formula, space group, functional, color coordinate difference a* − b*
Mg4Cu20CdZn15, R-3m, r2SCAN, 19
Zr₂CN, "R3̄m, #166", r2SCAN, 27